Computed values

| formula | symmetry | case | method | calculated band gap [eV] |
|---|---|---|---|---|
| AlIn2Ga3N6 | Cm | +0.5% uniaxial strain along [100] | LDA | 1.18 |